We ran r²SCAN on HSE06 geometries on a vacancy–hydrogen defect pair (Vac_Ga–H_i) in zinc-blende GaP (F-43m) (charge -1, spin 1/2, about Cs symmetry, nucleus: P with 4 Ga at 2.36 to 2.38 Å, 3.8 Å from the atom with the most spin) (remark: the isotropic part lacks core polarization) and found that its A_iso(³¹P) is 39.9 MHz and its ³¹P anisotropic hyperfine coupling constant b (A∥ = a + 2b) is 16.0 MHz.